Calculated properties

NiCuZnAl (P4mm); HSE06; electronic DOS in a window of about ±0.2 eV centered on the Fermi energy: 0.263 states/eV per atom; avg. Fermi velocity vF: 10.88 10⁵ m/s
orthorhombic C3NbSi2(010) slab (Imm2), 9.7 Å thin film; vdW-DF-cx; electronic DOS in a window of about ±0.2 eV centered on the Fermi energy: 0.272 states/eV per atom
IrRh2In3, (010) film, about 13 Å thick ({110} on the underlying cubic axes), with Zn for the outermost In; r2SCAN; electronic DOS in a window of about ±0.2 eV centered on the Fermi energy: 0.424 states/eV per atom
hexagonal intermetallic Mg3Y3Ir2Au (P-62m); v2-sregTM; electronic DOS in a window of about ±0.2 eV centered on the Fermi energy: 0.637 states/eV per atom
tetragonal intermetallic Ti4IrRh (P4/mmm); r2SCAN; electronic DOS in a window of about ±0.2 eV centered on the Fermi energy: 0.389 states/eV per atom
Ni3B (Cmcm), (100) surface, 4.1 Å film; PBEsol; electronic DOS in a window of about ±0.2 eV centered on the Fermi energy: 1.307 states/eV per atom
ScGe3 (Cmcm), (001) surface, 9.5 Å film; r²SCAN+SOC; electronic DOS in a window of about ±0.2 eV centered on the Fermi energy: 0.458 states/eV per atom
TiMnFeAl (F-43m), (110) surface, 6.2 Å film; GAM (remark: doubtful); electronic DOS in a window of about ±0.2 eV centered on the Fermi energy: 0.906 states/eV per atom; degree of spin polarisation around EF: -32.48 %; maximum local spin moment: 3.381 Bohr magnetons